{"compound": "titanium zinc carbide Ti6Zn2C", "space_group": "P-62m", "method": "r2SCAN+SOC", "DOS within ~0.2 eV of EF [states/eV per atom]": 1.131}